[transition-state theory on rev-vdW-DF2//r²SCAN+rVV10] amorphous SiO2 film surface with an areal OH density of 4.1/nm², reaction C5H13O2Si* + H* → C3H8 + C2H6O2Si* at a full inhibitor layer of trimethoxy(propyl)silane (bound by Si(nPr)(OMe)3 + H* → SiC5H13O2* + CH4O; 2.8 per nm²), in-plane cell area 1.45 nm² (remark: r2SCAN+rVV10 missed its lab check on layers' densities and losses; a higher saddle may lie on the way; one patch of a glass that a learned potential made; the loss may only thin the layer; the slab has a lower form): log₁₀ of the net reaction rate per surface site (s⁻¹) at 150 °C, side reactions ignored = -16.5, log₁₀ of the net reaction rate per surface site (s⁻¹) at 250 °C, side reactions ignored = -10.9, log₁₀ of the net reaction rate per surface site (s⁻¹) at 350 °C, side reactions ignored = -7.1, log₁₀ of the net reaction rate per surface site (s⁻¹) at 450 °C, side reactions ignored = -4.4